Relaxed structures from a DFT study of the Ga vacancy at the perfect screw dislocation in GaAs (F-43m)

They can include metastable forms and reference structures, such as a clean host or a free molecule. Learned potentials proposed many of the starting structures, and made any amorphous part.

The defect in the dipole's cell (As288Ga287, charge +1), relaxed in r2SCAN:
575
Lattice="21.2493 -19.6576 2.0034 20.655 19.6576 -2.0062 0 0 16.0337" pbc="T T T"
Ga 30.106 10.236 -0.962
As 13.84 9.346 -0.754
Ga 13.837 6.889 -0.682
As 27.777 9.468 -0.742
As 25.462 6.191 -0.559
Ga 16.157 10.17 -0.604
Ga 23.124 10.261 -0.563
As 16.159 12.627 -0.569
Ga 25.432 13.557 -0.585
As 18.51 6.124 -0.508
Ga 20.82 6.965 -0.488
As 20.81 9.42 -0.529
As 23.115 12.717 -0.502
Ga 18.468 13.472 -0.473
Ga 18.539 3.671 -0.363
As 18.444 15.926 -0.322
Ga 20.744 16.782 -0.289
Ga 40.718 0.401 0.048
As 20.656 19.231 -0.015
Ga 5.788 0.48 0.118
Ga 29.899 0.603 0.246
Ga 14.125 -2.955 0.383
Ga 27.973 -2.82 0.396
As 5.687 2.921 0.389
Ga 35.991 3.611 0.437
As 33.68 2.73 0.604
Ga 8.003 3.693 0.621
As 11.856 -3.882 0.696
As 8.008 6.16 0.732
As 30.4 -6.968 0.814
Ga 11.813 -6.297 0.778
Ga 31.289 6.954 0.913
As 10.334 9.4 0.974
As 31.292 9.409 0.991
As 9.461 -6.968 1.127
Ga 32.734 -6.248 1.136
As 32.757 -3.764 1.137
Ga 10.329 6.936 1.058
As 28.948 6.241 1.232
Ga 12.662 10.174 1.206
As 12.726 2.784 1.328
Ga 28.94 3.817 1.284
Ga 26.616 10.278 1.303
As 15.015 6.094 1.369
As 17.324 9.378 1.421
As 24.296 9.455 1.426
As 26.618 12.739 1.372
Ga 14.988 13.432 1.421
Ga 7.041 -2.769 1.533
Ga 15.029 3.635 1.517
As 21.99 6.157 1.526
Ga 17.331 6.922 1.472
Ga 24.299 7.001 1.454
Ga 19.637 10.216 1.475
As 19.626 12.671 1.528
Ga 21.936 13.514 1.527
As 4.74 -3.642 1.592
Ga 35.052 -2.951 1.594
As 26.656 2.92 1.57
As 10.712 -0.568 1.661
As 19.712 2.851 1.679
Ga 22.012 3.703 1.666
As 21.899 15.966 1.689
Ga 12.947 0.369 1.917
Ga 26.622 0.466 1.864
As 17.51 -0.452 2.024
As 34.816 -0.505 1.964
As 24.363 -0.392 1.99
Ga 2.281 0.437 2.014
Ga 19.803 0.405 1.973
Ga 37.196 0.366 2.045
As 6.956 -0.334 2.102
As 20.004 -16.807 2.304
Ga 22.31 -15.955 2.316
As 22.206 -3.688 2.285
Ga 17.573 -2.903 2.274
Ga 24.507 -2.831 2.322
As 22.282 -13.501 2.449
As 19.926 -6.987 2.442
Ga 22.237 -6.142 2.444
As 15.273 -3.753 2.404
As 37.16 2.809 2.4
Ga 4.535 3.73 2.411
Ga 17.628 -12.743 2.497
Ga 24.594 -12.667 2.519
As 17.621 -10.286 2.546
As 24.589 -10.207 2.545
Ga 19.936 -9.444 2.494
Ga 15.282 -6.207 2.541
As 15.309 -13.586 2.597
As 26.894 -6.917 2.593
As 29.194 -3.662 2.565
Ga 10.613 -2.914 2.615
Ga 26.902 -9.376 2.674
As 9.175 3.012 2.723
Ga 32.484 3.602 2.714
Ga 12.967 -9.479 2.765
As 12.971 -7.03 2.778
Ga 29.227 -6.157 2.768
As 32.462 6.072 2.844
As 30.28 0.453 2.863
Ga 30.113 10.244 3.048
Ga 31.532 -3.348 3.132
Ga 9.075 0.607 3.071
As 11.521 6.109 3.131
As 33.915 -7.022 3.186
Ga 8.29 -6.1 3.195
As 30.137 2.885 3.213
Ga 11.524 3.64 3.228
Ga 13.838 6.92 3.33
Ga 27.784 6.998 3.286
As 13.83 9.386 3.258
As 27.787 9.455 3.278
As 8.316 -3.63 3.368
Ga 16.153 10.189 3.407
Ga 23.12 10.253 3.445
As 16.143 12.646 3.447
Ga 25.427 13.547 3.415
As 18.503 6.113 3.5
As 25.468 6.186 3.452
Ga 20.814 6.958 3.519
As 20.807 9.413 3.478
As 23.113 12.708 3.504
Ga 18.456 13.482 3.538
As 36.236 -3.77 3.568
As 16.217 2.811 3.58
Ga 18.528 3.658 3.646
Ga 25.488 3.734 3.569
Ga 38.535 -2.908 3.702
Ga 3.545 -2.835 3.656
As 23.189 2.888 3.688
As 18.424 15.938 3.697
Ga 20.727 16.791 3.726
As 28.025 -0.3 3.798
As 38.442 -0.459 3.976
As 3.383 -0.396 4
As 20.978 -0.422 3.999
Ga 16.267 0.372 3.965
Ga 23.259 0.442 3.977
Ga 40.741 0.403 4.017
As 20.628 19.239 4.008
As 13.939 -0.483 4.068
Ga 5.652 0.438 4.082
Ga 34.081 0.491 4.154
As 23.479 -16.772 4.295
Ga 18.827 -16.001 4.34
As 18.743 -3.728 4.291
Ga 21.042 -2.871 4.26
Ga 18.763 -6.182 4.44
As 25.734 -3.606 4.378
Ga 14.08 -2.928 4.389
As 5.709 2.908 4.399
As 18.798 -13.544 4.481
As 25.763 -13.473 4.529
Ga 21.115 -12.696 4.462
As 21.109 -10.237 4.5
Ga 23.426 -9.392 4.534
As 16.453 -7.027 4.53
As 23.426 -6.929 4.471
Ga 28.063 -2.757 4.485
Ga 35.984 3.627 4.47
Ga 14.137 -12.779 4.647
Ga 16.454 -9.483 4.567
Ga 25.744 -6.078 4.561
Ga 28.077 -12.653 4.698
As 14.14 -10.325 4.718
As 28.078 -10.197 4.702
As 11.746 -3.664 4.681
As 33.627 2.819 4.686
Ga 7.998 3.834 4.681
As 30.407 -6.957 4.842
Ga 11.76 -6.149 4.777
As 7.988 6.258 4.755
Ga 30.405 -9.422 4.928
Ga 31.284 6.924 4.919
As 10.336 9.422 4.984
As 31.289 9.387 4.99
As 9.452 -6.95 5.142
Ga 10.334 6.959 5.064
Ga 32.739 -6.207 5.151
As 32.741 -3.729 5.236
As 28.981 6.103 5.222
Ga 12.652 10.223 5.222
Ga 26.606 10.284 5.303
As 12.72 2.734 5.365
Ga 28.98 3.625 5.396
As 15.011 6.076 5.37
As 17.322 9.376 5.424
As 24.293 9.447 5.432
As 26.602 12.736 5.38
Ga 14.974 13.463 5.442
Ga 7.061 -2.811 5.506
Ga 15.026 3.61 5.531
As 21.986 6.157 5.531
Ga 17.326 6.917 5.478
Ga 24.296 6.991 5.462
Ga 19.637 10.216 5.48
As 19.629 12.674 5.53
Ga 21.941 13.519 5.531
As 4.746 -3.657 5.592
Ga 35.078 -2.937 5.556
As 26.649 2.917 5.589
Ga 9.04 0.554 5.676
As 19.712 2.85 5.681
Ga 22.013 3.705 5.667
As 21.91 15.974 5.688
Ga 19.786 0.401 5.942
Ga 26.842 0.494 5.885
As 17.504 -0.462 5.967
As 6.831 -0.39 6.031
As 24.51 -0.377 5.969
Ga 37.352 0.37 6.041
As 35.086 -0.522 6.059
Ga 12.851 0.327 6.131
Ga 2.272 0.438 6.059
As 20.003 -16.808 6.309
Ga 22.309 -15.959 6.318
As 22.225 -3.678 6.294
Ga 17.564 -2.909 6.266
Ga 24.53 -2.819 6.332
As 15.265 -3.763 6.383
As 37.177 2.806 6.411
Ga 4.53 3.729 6.392
As 22.288 -13.503 6.454
Ga 17.627 -12.739 6.51
Ga 24.6 -12.659 6.527
Ga 19.938 -9.439 6.504
As 19.933 -6.981 6.453
Ga 15.278 -6.217 6.534
Ga 22.245 -6.135 6.453
As 15.305 -13.574 6.623
As 17.622 -10.281 6.56
As 24.595 -10.202 6.553
As 26.914 -6.911 6.601
As 29.267 -3.607 6.595
Ga 12.96 -9.488 6.738
Ga 26.913 -9.375 6.676
As 12.96 -7.033 6.723
As 9.17 2.87 6.654
Ga 29.231 -6.076 6.774
Ga 10.61 -3.016 6.828
As 31.683 -0.38 6.869
Ga 32.382 3.654 6.894
As 32.458 6.113 6.874
Ga 30.107 10.227 7.049
As 10.697 -0.591 7.084
As 11.506 6.105 7.13
As 33.892 -6.963 7.226
Ga 8.269 -6.109 7.214
Ga 31.563 -2.762 7.171
Ga 11.48 3.64 7.201
Ga 27.784 6.989 7.245
As 13.833 9.365 7.243
Ga 13.834 6.904 7.323
As 27.782 9.443 7.256
As 8.272 -3.652 7.407
As 30.108 2.826 7.403
Ga 16.151 10.185 7.41
Ga 23.124 10.26 7.45
As 16.147 12.641 7.445
Ga 25.431 13.556 7.427
As 18.51 6.124 7.506
As 25.47 6.174 7.451
Ga 20.82 6.965 7.527
As 20.811 9.42 7.486
As 23.115 12.717 7.513
Ga 18.459 13.478 7.542
As 36.189 -3.744 7.599
As 16.242 2.815 7.593
Ga 18.54 3.671 7.65
Ga 25.484 3.722 7.609
Ga 38.498 -2.904 7.723
Ga 3.56 -2.826 7.656
As 23.18 2.886 7.688
As 18.431 15.932 7.692
Ga 20.734 16.785 7.726
Ga 23.26 0.437 7.924
As 38.432 -0.459 8.043
As 3.481 -0.383 8.012
As 20.957 -0.417 7.977
As 27.85 -0.372 7.999
Ga 33.684 0.314 8.037
Ga 16.43 0.379 7.965
As 20.652 19.233 7.999
As 14.189 -0.506 8.054
Ga 40.72 0.403 8.054
Ga 5.786 0.481 8.133
As 23.472 -16.768 8.306
Ga 18.827 -15.992 8.348
As 18.73 -3.719 8.292
Ga 21.032 -2.866 8.257
Ga 18.756 -6.174 8.445
As 25.701 -3.656 8.396
Ga 14.124 -2.956 8.397
As 5.687 2.921 8.404
As 18.805 -13.539 8.488
As 25.764 -13.471 8.54
Ga 21.117 -12.698 8.466
As 21.108 -10.243 8.506
Ga 23.421 -9.403 8.542
As 16.444 -7.014 8.538
As 23.413 -6.948 8.48
Ga 28.004 -2.796 8.476
Ga 30.103 0.469 8.457
Ga 35.973 3.624 8.479
Ga 16.448 -9.471 8.578
Ga 25.725 -6.109 8.565
Ga 8.003 3.694 8.637
Ga 14.13 -12.746 8.672
Ga 28.072 -12.629 8.74
As 14.126 -10.284 8.727
As 28.077 -10.177 8.726
As 11.855 -3.885 8.71
As 33.676 2.754 8.69
As 8.008 6.161 8.746
As 30.405 -6.931 8.842
Ga 11.812 -6.3 8.791
Ga 30.407 -9.4 8.938
Ga 31.282 6.968 8.942
As 10.334 9.403 8.986
As 31.292 9.421 9.009
As 9.461 -6.974 9.139
Ga 10.328 6.939 9.072
Ga 32.705 -6.107 9.196
As 28.939 6.261 9.248
Ga 12.663 10.18 9.208
As 32.689 -3.625 9.272
As 12.726 2.783 9.342
Ga 28.942 3.843 9.336
Ga 26.62 10.27 9.305
As 15.015 6.094 9.373
As 17.322 9.381 9.431
As 24.298 9.452 9.436
As 26.619 12.733 9.38
Ga 14.98 13.449 9.441
Ga 7.04 -2.77 9.549
Ga 15.029 3.634 9.526
As 21.993 6.154 9.537
Ga 17.33 6.924 9.484
Ga 24.304 6.997 9.463
Ga 19.636 10.217 9.488
As 19.624 12.673 9.54
Ga 21.935 13.514 9.541
As 4.739 -3.642 9.607
Ga 35.017 -2.914 9.615
As 26.659 2.911 9.605
As 10.712 -0.569 9.677
As 19.711 2.851 9.69
Ga 22.012 3.699 9.676
As 21.895 15.967 9.702
Ga 12.947 0.368 9.932
Ga 26.607 0.444 9.911
As 17.511 -0.452 10.032
As 34.907 -0.475 10.004
As 24.343 -0.395 9.994
Ga 2.278 0.437 10.029
Ga 19.805 0.404 9.973
As 6.952 -0.335 10.118
Ga 37.219 0.385 10.062
As 20.001 -16.806 10.318
Ga 22.307 -15.954 10.329
As 22.195 -3.691 10.297
Ga 17.574 -2.902 10.285
Ga 24.493 -2.835 10.329
As 15.273 -3.751 10.418
As 37.173 2.824 10.424
Ga 4.532 3.728 10.425
As 22.283 -13.5 10.464
Ga 17.629 -12.737 10.517
Ga 24.595 -12.663 10.534
Ga 19.936 -9.442 10.509
As 19.924 -6.987 10.457
Ga 22.232 -6.144 10.457
As 15.314 -13.574 10.623
As 17.622 -10.281 10.563
As 24.593 -10.204 10.561
As 26.909 -6.904 10.614
Ga 15.283 -6.204 10.556
As 29.263 -3.617 10.607
Ga 10.614 -2.916 10.63
Ga 26.905 -9.361 10.691
As 9.174 3.009 10.738
Ga 12.968 -9.472 10.783
As 12.972 -7.024 10.793
Ga 29.236 -6.088 10.787
Ga 32.471 3.664 10.793
As 32.475 6.122 10.874
Ga 29.998 0.637 10.986
Ga 9.073 0.604 11.086
As 11.522 6.105 11.144
Ga 30.112 10.255 11.065
As 33.918 -7.025 11.184
Ga 8.29 -6.102 11.207
Ga 11.523 3.637 11.242
Ga 31.559 -2.884 11.344
As 30.12 3.041 11.304
Ga 13.842 6.908 11.338
Ga 27.773 7.025 11.3
As 13.837 9.367 11.257
As 27.782 9.475 11.293
As 8.316 -3.631 11.382
Ga 16.154 10.185 11.421
Ga 25.43 13.543 11.427
As 18.503 6.113 11.512
As 25.463 6.195 11.467
Ga 20.815 6.956 11.531
As 20.808 9.412 11.491
Ga 23.122 10.252 11.457
As 16.149 12.643 11.455
As 23.114 12.707 11.517
As 36.224 -3.755 11.585
As 16.217 2.813 11.594
Ga 25.476 3.743 11.58
Ga 18.459 13.481 11.553
Ga 38.522 -2.904 11.719
Ga 3.542 -2.836 11.671
As 23.178 2.892 11.703
Ga 18.528 3.657 11.659
As 18.427 15.937 11.707
Ga 20.728 16.79 11.742
As 27.886 -0.325 11.908
As 38.457 -0.454 11.993
As 3.378 -0.397 12.018
As 20.956 -0.423 12.008
Ga 16.271 0.374 11.978
Ga 23.226 0.445 11.972
Ga 40.748 0.403 12.038
As 20.628 19.237 12.032
As 13.943 -0.482 12.083
Ga 5.648 0.436 12.099
Ga 33.884 0.373 12.13
As 23.477 -16.773 12.309
As 18.736 -3.726 12.306
Ga 21.033 -2.872 12.271
Ga 18.83 -15.994 12.358
As 25.682 -3.642 12.395
Ga 14.082 -2.926 12.405
Ga 27.973 -2.761 12.431
As 31.636 -0.545 12.375
As 5.706 2.904 12.414
As 18.803 -13.539 12.498
As 25.76 -13.476 12.545
Ga 21.116 -12.697 12.478
As 21.105 -10.241 12.516
Ga 23.419 -9.402 12.548
As 16.455 -7.019 12.546
As 23.408 -6.944 12.487
Ga 18.763 -6.179 12.455
Ga 35.986 3.642 12.488
Ga 16.46 -9.472 12.585
Ga 25.72 -6.101 12.569
Ga 14.146 -12.752 12.671
Ga 28.073 -12.659 12.712
As 14.148 -10.303 12.736
As 28.075 -10.206 12.716
As 11.748 -3.66 12.697
As 33.68 2.795 12.683
Ga 7.995 3.827 12.697
As 30.409 -6.973 12.847
Ga 11.762 -6.144 12.794
As 7.985 6.249 12.77
Ga 30.401 -9.43 12.939
Ga 31.28 6.953 12.937
As 10.338 9.403 12.996
As 31.289 9.41 13.013
Ga 10.331 6.945 13.078
As 9.453 -6.941 13.159
Ga 32.758 -6.296 13.18
As 32.807 -3.877 13.246
Ga 12.672 10.152 13.241
As 28.954 6.188 13.268
Ga 26.603 10.29 13.324
As 12.72 2.734 13.382
Ga 28.934 3.733 13.367
As 15.011 6.074 13.388
As 17.324 9.371 13.438
As 24.291 9.453 13.45
As 26.601 12.741 13.399
Ga 7.061 -2.813 13.522
Ga 15.028 3.608 13.548
As 21.984 6.159 13.548
Ga 17.328 6.912 13.494
Ga 24.292 6.999 13.477
Ga 19.639 10.213 13.496
As 19.632 12.671 13.545
Ga 14.989 13.438 13.46
Ga 21.945 13.516 13.547
As 4.747 -3.661 13.605
Ga 35.072 -2.956 13.604
As 26.629 2.938 13.604
Ga 9.039 0.552 13.692
As 19.707 2.852 13.699
Ga 22.006 3.706 13.683
As 21.914 15.972 13.703
Ga 26.698 0.499 13.852
As 17.502 -0.459 13.987
As 35.127 -0.511 13.999
As 6.83 -0.392 14.047
As 24.414 -0.378 13.997
Ga 19.783 0.404 13.961
Ga 12.855 0.328 14.148
Ga 2.271 0.436 14.081
Ga 37.371 0.377 14.058
As 20.009 -16.808 14.323
Ga 22.311 -15.961 14.334
As 22.201 -3.684 14.313
Ga 17.564 -2.907 14.284
Ga 24.497 -2.822 14.338
As 15.265 -3.759 14.401
As 37.199 2.812 14.416
Ga 4.529 3.724 14.41
As 22.286 -13.506 14.471
Ga 17.633 -12.73 14.526
Ga 24.597 -12.668 14.544
Ga 19.938 -9.437 14.521
As 19.927 -6.982 14.471
Ga 22.236 -6.14 14.468
As 15.318 -13.562 14.638
As 17.625 -10.275 14.577
As 24.586 -10.213 14.568
As 26.893 -6.938 14.611
Ga 15.28 -6.212 14.552
As 29.206 -3.673 14.562
Ga 26.904 -9.397 14.691
As 12.962 -7.024 14.741
As 9.169 2.867 14.671
Ga 12.963 -9.476 14.756
Ga 29.212 -6.132 14.774
Ga 10.612 -3.015 14.845
Ga 32.444 3.649 14.801
As 32.459 6.11 14.878
As 31.63 -0.598 14.968
Ga 31.533 -3.032 15.107
As 10.698 -0.59 15.101
As 11.507 6.1 15.149
As 33.934 -7.059 15.225
Ga 8.269 -6.106 15.233
Ga 11.479 3.637 15.219
As 30.117 2.897 15.344
Ga 27.77 7.023 15.282
As 8.273 -3.65 15.424
As 36.22 -3.762 15.616
As 16.241 2.818 15.615
Ga 25.468 3.741 15.61
Ga 38.518 -2.912 15.741
Ga 3.563 -2.829 15.672
As 23.171 2.892 15.71
As 27.742 -0.4 15.945
Ga 33.78 0.322 15.909
As 3.484 -0.386 16.03
As 20.939 -0.417 16.011
Ga 16.431 0.382 15.987
Ga 23.231 0.443 15.962
As 14.19 -0.504 16.074
As 38.427 -0.465 16.063
As 23.471 -16.771 16.324
As 18.726 -3.719 16.315
Ga 21.027 -2.866 16.282
Ga 18.842 -15.988 16.363
As 25.675 -3.667 16.403
As 18.809 -13.537 16.504
Ga 21.12 -12.698 16.484
As 21.107 -10.243 16.524
As 23.406 -6.952 16.497
Ga 18.755 -6.174 16.465
As 25.761 -13.477 16.558
Ga 16.45 -9.47 16.594
Ga 23.419 -9.407 16.558
As 16.443 -7.014 16.557
Ga 25.717 -6.121 16.572
Ga 14.133 -12.743 16.677
As 14.127 -10.282 16.744
As 28.071 -10.192 16.741
Ga 28.069 -12.642 16.758
Ga 30.405 -9.434 16.951
